PBEsol + Landauer transport gives O at the asymmetric 61.9° grain boundary (1 -5 5)/(-7 -1 1) (Σ17) in bcc Mo (lowest arrangement found, 1.41 solute atoms per nm²) (remark: the same calculation in r2SCAN missed its lab check on pure metals' clean boundaries; the solute changed the boundary's structure) an increase in resistance-area product over the clean boundary of 0.112 fΩ m², a RA of 1.01 fΩ m², a mean reflection coefficient for electrons arriving from the (1 5̄ 5) grain of 54.6 %, a mean reflection coefficient for electrons arriving from the (7̄ 1̄ 1) grain of 56.8 % and a Landauer–Büttiker conductance per unit area of 0.5511 ×10¹⁵ S/m².

ωB97M(2) with measured sublimation enthalpies and rev-vdW-DF2's formation energy of the solid gives the reaction Ti(N(CH3)2)2Cl2(g) + Si3H8(g) → TiSi2(s) + 2 CH3NCH2(g) + SiCl2(g) + 5 H2(g) (remark: the same calculation in ωB97M-V missed its lab check) a ΔH_r at 298 K of 3.05 eV.

LAK on r2SCAN geometries predicts that a Ga atom (bonded to 4 O; 3.66 Å from the defect) at an O vacancy holding two H (charge +2; as one H on metal and a hydroxyl; the missing O was bonded to 1 In and 3 Zn; nearest metals Zn at 1.7 Å, Zn at 2.2 Å, Zn at 2.2 Å, In at 2.5 Å and Zn at 3.0 Å) in amorphous InGaZnO_x (In/Ga/Zn molar ratio 2/1/3) (remark: such values missed their lab check; a learned potential made the glass; the sign means little, as η is near 1) has a ⁷¹Ga quadrupolar coupling constant C_Q of -7.9 MHz.

PBE0-D3(BJ)//ωB97X-D3(BJ) gives the gas-phase dissociative electron attachment e⁻ + ZrCl3(NEt2) → ZrCl2(NEt2) + Cl⁻ (remark: not checked against measurements) a minimum energy thermochemically required for the reaction at 0 K of 1.47 eV.

r2SCAN gives an In atom (bonded to 5 O; 3.21 Å from the defect) at interstitial H (charge -1; as a hydroxyl; nearest metals In at 2.6 Å, In at 2.6 Å, In at 3.2 Å, Ga at 3.3 Å and Zn at 3.7 Å) in amorphous InGaZnO_x (In/Ga/Zn molar ratio 3/1/1) (remark: not checked against measurements; a learned potential made the glass; metals trap two of the electrons, and in HSE06 such forms are almost never as stable as charge +1; without the cell's charged background, about 0.2 eV higher per unit of positive charge; with the core hole its sign may differ) an In 1s binding energy shift in the initial-state approximation, relative to the In mean in the pristine film of 0.27 eV and an initial-state In 1s core-level binding energy shift relative to the same atom in the defect-free structure of 0.14 eV.

PBEsol + defect scattering theory predicts that Ir on Si's site in CoSi in P213 (remark: not checked against measurements; only the initial slope, as a whole at.% may add far less; it's magnetic in only some functionals) has a Δρ_0/c in the dilute limit of 648 μΩ cm per at.%.

PBEsol on HSE06 geometries predicts that the (F_O + Al_Si) complex in alpha-quartz SiO₂ in P3₂21 (charge +1, spin 1/2, about C1 symmetry, nucleus: O with 1 Si at 1.65 Å and 1 Al at 1.72 Å, with the most spin) (remark: HSE06, which gave the structure, may spread the hole too far; the sign means little, as η is near 1) has a ¹⁷O quadrupole coupling constant of 4.80 MHz.

LAK on r2SCAN geometries gives a Zn atom (neighbours O at 1.93, 1.96, 1.96 and 2.06 Å; nearest metal Zn at 2.63 Å; 2.61 Å from the defect) at interstitial H (charge +1; as a hydroxyl; nearest metals Zn at 2.4 Å, Zn at 2.5 Å, Zn at 2.6 Å, In at 2.7 Å and Zn at 2.8 Å) in amorphous In-Zn oxide (In:Zn = 1:3) (remark: such values missed their lab check; a learned potential made the glass; includes a lasting rearrangement of the glass) a ⁶⁷Zn quadrupolar coupling constant C_Q of 26.0 MHz and an EFG asymmetry parameter η of 0.59.

r2SCAN+rVV10 predicts that initially bare Pt(111), after adsorbing 22.5 O per nm² (0.80 nm² cell) (remark: a rebuilt layer, which a real surface needn't reach; r2SCAN+rVV10's magnetism here may be an artefact) has a mean Bader charge per added oxygen atom bonded to 3 Pt of -0.78 e and a d(O-Pt), mean for added O bonded to 3 Pt of 2.055 Å.

r2SCAN on r2SCAN+rVV10 geometries predicts that an N atom (in C6H18HfN3; bonded to 2 C and Hf, and to In of the surface) of the adsorbed product of the step Hf(NMe2)4 → Hf(NMe2)3* + NMe2* on bare InP(110) surface (coverage 0.68 per nm²) (remark: the product may have lower forms) has a Bader charge on N in the ground state of -1.27 e, a net Bader charge of the core-ionized nitrogen atom, core-hole charge included of -1.21 e and a Bader electrons gained by the adsorbate upon core-hole creation (overestimates the charge transfer) of 0.29.

r2SCAN+rVV10 with HSE06 band edges + a hydrogenic model with r2SCAN's band mass predicts that Y_Hf in 1T-HfS₂ (remark: this method missed its lab check) has a charge-state transition level (0/-) referenced to the VBM of 0.03 eV and a charge-state transition level (0/-) under the CBM of 1.82 eV.

HSE06-D3(BJ)//r2SCAN+rVV10 gives the reaction O-H* + MoO2Cl2 → O-MoO2Cl* + HCl at a full inhibitor layer of hexafluoroacetylacetone (enol) (bound by Hhfac + OH* → C5HO2F6* + H2O; 2.7 per nm²) on a-Al₂O₃ with an OH site density of 7.2 sites/nm² (1.11 nm² cell) (remark: not checked against measurements; one patch of a glass that a learned potential made; the slab has a lower form) a transition-state level, with the zero of energy at the separated reactants of 1.00 eV, an energy barrier with respect to the adsorbed state of 1.45 eV, a reaction energy before product desorption, relative to the separated reactants of 0.19 eV and an energy of the separated products relative to the separated reactants of 0.33 eV.

transition-state theory on optB88-vdW//r2SCAN+rVV10 gives the reaction N-H* + Ru(EtCp)2 → N-Ru(EtCp)* + EtCpH (Ru(EtCp)2 = bis(ethylcyclopentadienyl)ruthenium) at a full inhibitor layer of trichloro(propyl)silane (bound by Si(nPr)Cl3 + H* → SiC3H7Cl2* + HCl; 2.6 per nm²) on amorphous Si₃N₄, surface groups: 4.3 NH₂/nm² + 4.3 NH/nm² (1.16 nm² cell, gas at 10 Pa) (remark: not checked against measurements; a higher saddle may lie on the way; its edge-sharing tetrahedra may be unusually reactive; one patch of a glass that a learned potential made; the slab has a lower form; with estimated vibrations) an Arrhenius parameter E_a for the rate constant from the adsorbed state at 250 °C of 3.93 eV, a decadic logarithm of the rate coefficient in s⁻¹ for reaction out of the adsorbed state at 250 °C of -24.9, a base-10 logarithm of the reverse rate coefficient in s⁻¹ at 250 °C of 2.9 and a log10 γ (γ = reaction probability per collision) at 250 °C of -32.9.

LAK on r2SCAN geometries predicts that an O atom (bonded to 2 Ga and 1 Zn; 3.85 Å from the defect) at interstitial H (charge +1; as a hydroxyl; nearest metals Ga at 2.5 Å, Ga at 2.6 Å, In at 2.6 Å, Ga at 2.9 Å and Zn at 3.1 Å) in amorphous-phase InGaZnO₄ (remark: such values missed their lab check; a learned potential made the glass) has a ¹⁷O quadrupole coupling constant (C_Q) of 5.22 MHz.

transition-state theory on r2SCAN+rVV10 gives the reaction HfCp2Cl2 → Hf(C5H5)2Cl* + Cl* (HfCp2Cl2 = dichlorobis(cyclopentadienyl)hafnium) on bare copper(111) (0.88 nm² cell, gas at 10 Pa) (remark: this method missed its lab check on sticking probabilities; the product can fall back, so it assumes a further step that takes 1 s) a log10(net TOF / s⁻¹) at 150 °C, without competing reactions of -3.3, a log10(net TOF / s⁻¹) at 250 °C, without competing reactions of -5.2, a log10(net TOF / s⁻¹) at 350 °C, without competing reactions of -6.5 and a log10(net TOF / s⁻¹) at 450 °C, without competing reactions of -7.4.

r2SCAN+rVV10 gives the etch step *HfF3 + HF(g) → *HfF3-F + H (on 1 O) (HF splitting its H-F bond; once the site has reacted with 3 HF) on bare amorphous HfO2 (1.19 nm² cell) (remark: one patch of a glass that a learned potential made) a q_Bader(O, reacting atom) at the TS of -1.36 e, a q_Bader(Hf, reacting atom) at the TS of 2.83 e, a q_Bader(F, reacting atom) at the TS of -0.77 e and a q_Bader(H, reacting atom) at the TS of 0.72 e.

r2SCAN gives hydrogen trapped by the tantalum vacancy in Ta₂AlC in P6₃/mmc (H next to 1 Al and 2 Ta) a smallest ħω of the three localized H modes in a rigid host lattice of 119 meV, a H vibrational energy ħω (middle of three modes, frozen host lattice) of 154 meV and a ħω_max of the three H modes (fixed host) of 174 meV.

DLPNO-CCSD(T)/CBS//B3LYP-D4 plus ωB97M-V/SMD solvation predicts that the reaction of S(O)₂(OH)(OOH) with SiH(SiH₃)₃ in water to give H₂SO₄ and SiH(SiH₃)₂(OSiH₃) (undissociated molecules at 1 mol/L in pure water, no explicit solvent) (remark: checked against only a few measurements) has a ΔG at 25 °C of -505.6 kJ/mol.

DD-PBE0 on HSE06 geometries gives Sb_Ga in alpha-GaN (charge +1, spin 1/2, about C3v symmetry, nucleus: Ga with 4 N at 1.93 to 1.97 Å, 5.16 Å from the atom with the most spin, mean of 3 alike) (remark: the isotropic part lacks core polarization) an A_iso(⁶⁹Ga) of 3.83 MHz and an axial hyperfine coupling constant b of ⁶⁹Ga (with A∥ = a + 2b) of 2.35 MHz.

RPBE + defect scattering theory predicts that Ni_Al in Al₃Nb in I4/mmm (the 2b Al site, D022 structure) (remark: not checked against measurements; only the initial slope, as a whole at.% may add far less; it's magnetic in only some functionals) has a direction-averaged residual resistivity per atomic percent in the dilute limit of 192 μΩ cm per at.%.

rev-vdW-DF2 predicts that P(ads) as an atomic adsorbate on Al-terminated Al₃Ta(110) has a shortest interfacial P–Al bond, adsorbate P to surface Al of 2.29 Å and a shortest interfacial P–Ta bond, adsorbate P to surface Ta of 2.76 Å.

r2SCAN gives the Σ3 (111)[1-10] symmetric tilt grain boundary in fluorite NiSi2 (remark: not checked against measurements) a work of separation per unit area of 1.59 J m⁻².

ωB97M(2)//PBE0-D3(BJ) gives the gas-phase reaction V(nPr)4 → VH(nPr)3 + propene (remark: not checked against measurements) a ΔH_rxn at 298 K of 125.9 kJ/mol.

binary-encounter-Bethe (BEB) theory on Hartree-Fock orbitals with an ωB97M-V threshold gives gaseous TaH2Cl3 (name: trichlorodihydridotantalum) (remark: not checked against measurements; Hartree-Fock's electronic state may differ from DFT's) a rate coefficient for ionization by electron impact (Maxwell–Boltzmann distribution, k_BT_e = 2 eV) of 1.8e-16 m³/s, a rate coefficient for ionization by electron impact (Maxwell–Boltzmann distribution, k_BT_e = 3 eV) of 2e-15 m³/s, a rate coefficient for ionization by electron impact (Maxwell–Boltzmann distribution, k_BT_e = 5 eV) of 1.6e-14 m³/s and a rate coefficient for ionization by electron impact (Maxwell–Boltzmann distribution, k_BT_e = 10 eV) of 9.1e-14 m³/s.

PBE0-D3(BJ)//ωB97X-D3(BJ) predicts that the gas-phase dissociative ionization e⁻ + AlF3(NCMe) → AlF2(NCMe) + F⁺ + 2 e⁻ (NCMe: acetonitrile) (remark: not checked against measurements) has a minimum energy thermochemically required for the reaction at 0 K of 24.30 eV.

r2SCAN+rVV10 predicts that a free-standing (110) film of 4 cation layers cut from monoclinic (P21/c) ZrO2 (bare) (remark: this method missed its lab check) has an interlayer relaxation between cation layers 1 and 2 relative to the bulk (numbered from the surface, averaged over both faces) of -21.8 % and an interlayer relaxation between cation layers 2 and 3 relative to the bulk (numbered from the surface, averaged over both faces) of 14.9 %.

r2SCAN-D4//ωB97X-D3(BJ) predicts that the gas-phase dissociation SbH2Et → SbH2 + C2H5 (remark: not checked against measurements) has a bond cleavage energy at 0 K of 2.02 eV.

ωB97M-V without VV10//ωB97X-D3(BJ) gives gaseous Ir(EtCp)(C2H4)2 (name: (ethylcyclopentadienyl)bis(ethylene)iridium) a μ_tot of 1.96 D.

transition-state theory on r2SCAN+rVV10 gives the reaction Si-O + HBr → Si-Br + H-O of one molecule with one Si-O bond in Si₂₇C₁₈O₄₅H₅₄ model of porous organosilicate glass (SiCOH) with two methyls for every three silicon atoms (at one 1.63 Å bond picked for a low product, with the attacked Si bonded to 3 O and 1 C, and the leaving O to 2 Si at an angle of 151° to the bond) (remark: not checked against measurements; the glass is a bond-switching model; rough, as the saddle's unstable mode wasn't resolved; no tunnelling or back reaction) a log10(A/s⁻¹) at 900 °C (ZPE term included in A) of 11.4.

a collision-limit estimate on PBE0-D3(BJ) gives the gas-phase reaction RhCp(C2H4)(CO) → RhCp(CO) + C2H4 (remark: not checked against measurements; a ground state's spin is unsure) a log10 of an upper bound on the high-pressure rate constant in s⁻¹ at 200 °C of -3.7, a log10 of an upper bound on the high-pressure rate constant in s⁻¹ at 300 °C of 0.2 and a log10 of an upper bound on the high-pressure rate constant in s⁻¹ at 400 °C of 2.9.

LDA gives Hf₀.₅Zr₀.₅O₂ in the polar orthorhombic Pca2_1 structure with Gd replacing 3.12% and Sc replacing 3.12% of the cations, charge-balanced by vacancies on 1.56% of the O sites (stress-free, one quasi-random Hf15Zr15GdScO63 cell) (remark: not checked against measurements) a mean high-frequency relative permittivity of 5.28.

r2SCAN+rVV10 gives one He atom on free-standing monolayer h-BN with a four-atom hole (one N and its three neighbours) whose 6 rim atoms are replaced by O a zero-point energy shift of the penetration transition state relative to the free-gas limit of 0.034 eV.